Computed values

TaRb₂CsS₂Se₂ (space group Fmm2, No. 42); DFT-LDA; mean electron effective mass 1.07 m_e
Y7AuO12 (space group C2/c), far pair; GGA-PBEsol (remark: doubtful: the cells may be in different spin or electronic states, so their differences needn't come from the stated change); interaction energy of the pair (negative for attraction) 0.009 eV
1T-NbSe₂ (space group P3̄m1, No. 164), zirconium at the niobium position (Zr_Nb), with 25% zirconium; vdW-DF; density of states within about 0.4 eV of the Fermi level 0.572 states/eV per atom
RhPdBaGe₂ (space group I4̄m2, No. 119); r²SCAN+SOC; density of states within about 0.4 eV of the Fermi level 0.571 states/eV per atom
Mo₃W₂S₉Se, neutral sulfur vacancy (V_S) (site 8 of 9) in a sheet, periodic cell with 30 atoms; optB86b-vdW (remark: doubtful); ionization energy 5.7 eV
Sc₅Si₃ (space group P6₃/mcm, No. 193), hafnium at the scandium position (Hf_Sc) (8-fold site), 1 in every 30 substituted; MS1; density of states within about 0.4 eV of the Fermi level 0.586 states/eV per atom
Al₂AgCuTe₄ (space group I4̄, No. 82); DFT-LDA; calculated band gap 1.1 eV
PtPd3P (space group C2/m); MVS; density of states within about 0.2 eV of the Fermi level 0.402 states/eV per atom
MoTa₅ (space group P3̄m1, No. 164), (101̄0) face, thickness t = 8.0 Å; HSE06 hybrid DFT; work function 3.8 eV
InAu₂, (101) surface slab, thickness: approx. 9 Å; HSE12; calculated band gap 0.0 eV
La2Pd6B (space group R-3m), (0001) surface, 5.1 Å film; r2SCAN meta-GGA; density of states within about 0.2 eV of the Fermi level 0.359 states/eV per atom
CrAs2 (space group Cmc21), (010) surface, 5.7 Å film; MS-B86bl (remark: doubtful: it includes the strain energy of another functional's geometry); surface energy 0.5 J/m2
RbAgInCl6 (space group C2), (100) surface, 3.5 Å film; HSE06 hybrid DFT; calculated band gap 0.0 eV
AuAg₅La₂Ca (space group Amm2, No. 38); GGA-PBEsol; longitudinal speed of sound in a polycrystal 3.078 km/s; transverse speed of sound in a polycrystal 1.398 km/s; elastic Debye temperature 164.8 K
AgIn4 (space group I4/m), (001) surface, 9.8 Å film; optB86b-vdW (remark: doubtful: the cells may differ in a second way, such as a distortion that only some of them made, so their differences needn't come from the stated change); work function 4.1 eV
ZrY₂Mg₆ (space group P6/mmm, No. 191); r2SCAN meta-GGA; lattice constant a 8.891 Å; lattice constant c 3.257 Å; density 3.089 g/cm³; mean distance to the nearest neighbour 3.013 Å; shortest distance between two atoms 2.891 Å
CrB-type YSi, platinum at the yttrium position (Pt_Y), with 6.25% platinum; HSE06 hybrid DFT; density of states within about 0.4 eV of the Fermi level 0.415 states/eV per atom
CoNi2Cu2 (space group P-3m1); GGA-PBEsol; elastic constant C13 113.8 GPa; elastic constant C33 373.0 GPa; elastic constant C44 70.18 GPa; largest spin moment on one atom 1.712 μB; Poisson's ratio (Hill average) 0.312; longitudinal speed of sound in a polycrystal 5.833 km/s
Rb<sub>2</sub>Pt<sub>3</sub>Se<sub>4</sub> (space group Fmmm, orthorhombic), K at the Rb position, 1-in-8 replacement; r2SCAN meta-GGA; lattice constant a 6.588 Å; lattice constant b 11.35 Å; lattice constant c 13.35 Å; mean distance from the doped site to its 15 nearest neighbours 3.773 Å; change in volume per atom -0.558 %
Li₂O (space group Pnma, No. 62), (001) face, thickness t = 14.6 Å; EV93; calculated band gap 2.3 eV; vs measured: bulk Li2O (Fm-3m): band gap = 8.0 eV (single crystal)
Ga₂In₃Te₃Se₂ (space group I4/mmm, No. 139), (100) face, thickness t = 6.2 Å; r2SCAN meta-GGA; surface energy 0.3 J/m2
Ir5Rh4 (space group Immm), (001) surface, 5.7 Å film; r2SCAN meta-GGA; density of states within about 0.2 eV of the Fermi level 1.389 states/eV per atom
In₄AuIrCa₂ (space group Pm, No. 6); r²SCAN+SOC; density of states within about 0.4 eV of the Fermi level 0.420 states/eV per atom
Zn₃La₂Mg₃ (space group R3m, No. 160), (112̄0) face, thickness t = 7.5 Å; SG4 (remark: doubtful: it includes the strain energy of another functional's geometry); surface energy 1.0 J/m2